Calculated properties

* KAl3(SO4)2(OH)6 (R-3m): r2SCAN vibrational free energy (50 K) 146 meV/atom, vibrational free energy (100 K) 145 meV/atom, vibrational free energy (200 K) 140 meV/atom, vibrational free energy (298 K) 131 meV/atom, vibrational free energy (600 K) 74 meV/atom, vibrational free energy (1000 K) -48 meV/atom
* VNiP (Pnma): r2SCAN rms displacement along one axis at 0 K (V) 0.040 Å, rms displacement along one axis at 0 K (Ni) 0.039 Å, rms displacement along one axis at 0 K (P) 0.042 Å
* Sc₂TeSe₂ (Immm): r²SCAN+rVV10 and r²SCAN electron Frohlich coupling 0.804, electron polaron binding 27 meV, electron polaron mass 0.61 m_e, hole Frohlich coupling 0.587, hole polaron binding 20 meV, hole polaron mass 0.28 m_e
* Zr3RhIrIn3 (P-6): PBEsol+SOC phonon energy below which half of the resistivity at 77 K lies 12 meV